Calculated properties

a shorted capacitor of polar (Pca21) Hf0.5Zr0.5O2 (001) between Ti-ended TiN(111) electrodes, 8 cation planes thick, ordered alloy, rock-salt TiN strained to fit the film, abrupt single-domain model, polarization counted from cubic fluorite, with Sc in place of all the outermost cations and 1/2 O removed for each outermost cation at its top interface, polarized away from the top interface | PBEsol on r²SCAN+rVV10 geometries (remark: the same calculation in HSE06 missed its lab check; the film became distorted at an interface) | electron injection barrier at the electrode from which the polarization points away 1.76 eV | electron barrier height for polarization directed toward the interface 0.29 eV | φ$_{Bp}$ at the interface where P points from the electrode into the film 2.26 eV | E$_F$ − E$_V$ at the interface that the polarisation points towards 3.73 eV